| Crystal | Space group | Method | Result |
|---|---|---|---|
| BiCu3Mg2 | R-3m | r2SCAN-L | density of states within about 0.2 eV of the Fermi level 0.388 states/eV per atom |
| Nb3LiO8 | Cm | r2SCAN+D3(BJ)-ATM | mean electronic relative permittivity 4.519; long-wavelength refractive index (mean over directions) 2.126 |